Task: estimate the DFT (PBEsol) result for the (10-10) surface of CeRhPb [P-62m] (6.5 Å film).
Answer: calculated bandgap energy 0.0 eV

Q: What does HSE06 hybrid DFT give for the (101) face of tetragonal AlSb (aluminum antimonide) [P4_2/mnm, #136] (11.3 Å film)?
A: The calculated min. direct gap is 1.816 eV.
In the lab, bulk AlSb (F-43m) shows a smallest direct gap of 2.21 eV (298 K).

Q: What does DFT (PBEsol) give for tetragonal MoPtPdNi [P4mm, #99]?
A: The C13 is 211.2 GPa, the C33 is 314.0 GPa, the C44 is 129.9 GPa, the VRH Poisson's ratio is 0.327, the polycrystalline longitudinal elastic wave velocity v_l is 5.251 km s⁻¹ and the aggregate shear-wave velocity V_S is 2.663 km s⁻¹.

Task: estimate the SCAN+rVV10 result for orthorhombic Sc3GaAlN5(010) [Imm2, #44] (8.8 Å film) (remark: doubtful: it includes the strain energy of another functional's geometry).
Answer: surface energy σ 1.3 J/m²